According to MACE-MPA-0 (machine-learned potential), LaNi2Zn in P63/mmc (-1.5% biaxial strain in the (10-10) plane) has an energy relative to the unstrained cell of 3.291 meV/atom and a mean in-plane stress, positive in tension of -2.156 GPa.
According to PET-MAD-S 1.6+D3(BJ) (machine-learned potential), cubic perovskite cesium cadmium fluoride in Pm-3m (ε_[110] = -1%, uniaxial) has an energy relative to the unstrained cell of 0.406 meV/atom and a uniaxial stress, positive in tension of -0.705 GPa.
According to PBEsol, rhombohedral Li2CdZnF6 in R3 (uniaxially strained by +2.4% along [11-20], zero transverse strain) has an energy relative to the unstrained cell of 1.373 meV/atom and a uniaxial stress, positive in tension of 2.466 GPa.
According to rigid-ion Morse (force field), Mg2TiSiO6 in R3 (-3% uniaxial strain along [1-100]) has an energy relative to the unstrained cell of 7.721 meV/atom and a uniaxial stress, positive in tension of -8.546 GPa.
At the PBEsol level, CaZnO2 in P-4m2 (-0.75% biaxial strain in the (001) plane) shows an energy relative to the unstrained cell of 0.587 meV/atom and a mean in-plane stress, positive in tension of -0.862 GPa.
According to MACE-MPA-0 (machine-learned potential), Pb2ZrHfO6 in P4mm (+1% biaxial strain in the (001) plane, other dimensions held) has an energy relative to the unstrained cell of 3.052 meV/atom and a mean in-plane stress, positive in tension of 3.169 GPa.
At the LDA level, monoclinic Sn2HfGeSi2N8 in Pm (-1.6% (001) biaxial strain) shows an energy relative to the unstrained cell of 5.021 meV/atom and a mean in-plane stress, positive in tension of -3.797 GPa.
According to MACE-MPA-0 (machine-learned potential), a sheet of NbWS4 (+2.4% biaxial strain in its plane) has an energy relative to the unstrained cell of 14.62 meV/atom and a mean in-plane stress, positive in tension of 3.040 N/m.
At the PET-OMat-S (machine-learned potential) level, orthorhombic magnesium germanium nitride in Pna2_1 (+1.5% (001) biaxial strain) shows an energy relative to the unstrained cell of 5.185 meV/atom and a mean in-plane stress, positive in tension of 4.473 GPa.
According to PBEsol, cubic RbKTiCl6 in F-43m (ε_[001] = +0.5%, uniaxial) has an energy relative to the unstrained cell of 0.003 meV/atom and a uniaxial stress, positive in tension of 0.071 GPa.
At the rigid-ion Morse (force field) level, tetragonal BST50 in P4/mmm (ε_[001] = +1%, uniaxial) shows an energy relative to the unstrained cell of 0.545 meV/atom and a uniaxial stress, positive in tension of 1.415 GPa.
At the MACE-MPA-0 (machine-learned potential) level, TiSiO4 in Cmmm (+2.4% uniaxial strain along [100], other dimensions held) shows an energy relative to the unstrained cell of 7.929 meV/atom and a uniaxial stress, positive in tension of 11.06 GPa.
According to PBEsol, 18H-SiC in P3m1 (-1% biaxial strain in the (11-20) plane) has an energy relative to the unstrained cell of 3.626 meV/atom and a mean in-plane stress, positive in tension of -5.606 GPa.
According to LDA, orthorhombic aluminum niobate in Cmmm (ε_[001] = +3%, uniaxial) has an energy relative to the unstrained cell of 11.01 meV/atom and a uniaxial stress, positive in tension of 11.68 GPa.
According to GFN1-xTB (tight binding), indium arsenide (ε_[111] = +2%, uniaxial) has an energy relative to the unstrained cell of 1.809 meV/atom and a uniaxial stress, positive in tension of 1.094 GPa.
At the MEAM (force field) level, hcp copper in P6_3/mmc (+2.25% (10-10) biaxial strain) shows an energy relative to the unstrained cell of 7.992 meV/atom and a mean in-plane stress, positive in tension of 4.665 GPa.
According to PBE, rhombohedral Li2TaNbO6 in R-3 (+2% equibiaxial strain in (10-10), other strain components zero) has an energy relative to the unstrained cell of 8.862 meV/atom and a mean in-plane stress, positive in tension of 6.744 GPa.
At the GFN1-xTB (tight binding) level, cubic titanium dioxide in Fd-3m (+2.25% (001) biaxial strain) shows an energy relative to the unstrained cell of 3.740 meV/atom and a mean in-plane stress, positive in tension of 1.256 GPa.
At the PET-OMAD-S (machine-learned potential) level, rhombohedral TiHfCN in R-3m (ε_[11-20] = -2%, uniaxial) shows an energy relative to the unstrained cell of 5.301 meV/atom and a uniaxial stress, positive in tension of -8.005 GPa.
At the r2SCAN+D3(BJ) level, β-bismuth monoiodide in C2/m (+3.6% (100) biaxial strain) shows an energy relative to the unstrained cell of 9.727 meV/atom and a mean in-plane stress, positive in tension of 1.001 GPa.
At the MACE-MPA-0 (machine-learned potential) level, tetragonal Li2SrTaNbO7 in I4mm (ε_[001] = -3%, uniaxial) shows an energy relative to the unstrained cell of 2.958 meV/atom and a uniaxial stress, positive in tension of -2.534 GPa.
According to rSCAN, rock-salt tin selenide (+1.2% (110) biaxial strain) has an energy relative to the unstrained cell of 2.397 meV/atom and a mean in-plane stress, positive in tension of 1.192 GPa.
According to PBEsol, cubic SnSi3C4 in P-43m (ε_[111] = +0.5%, uniaxial) has an energy relative to the unstrained cell of 0.374 meV/atom and a uniaxial stress, positive in tension of 2.140 GPa.
At the PBE level, orthorhombic SnGeSi2O8 in Cmm2 (ε_[100] = -1%, uniaxial) shows an energy relative to the unstrained cell of 1.359 meV/atom and a uniaxial stress, positive in tension of -4.071 GPa.